Computed values

With DFT-r2SCAN, we obtain for the (0 0 1) surface plane of Co-Ni compound Co2Ni (space group I41/amd, No. 141) (10.3 Å film) a density of states within about 0.2 eV of the Fermi level of 0.823 states/eV per atom and a largest spin moment on one atom of 2.009 μB.